compound & case & theory & remark & Ir 4f7/2 core-level binding energy (CLBE, Fermi-level reference, aligned to one measured peak) [eV] & Ir 4f7/2 relative binding energy (substrate line set to zero) [eV] \\
\hline
clean (111) surface of iridium & surface Ir atom (bonded to 9 Ir, and to Cl and W of the adsorbate; 0.1 Å above the adsorbate-free surface's top heavy atom) beside reacted WOCl4 (split into Cl3OW (on Ir) and Cl (on Ir)), θ = 0.98 nm⁻² & RPBE ΔSCF on r²SCAN+rVV10 geometries & its lab check passed, but had no case like this; other products may be lower & 60.52 & -0.29 \\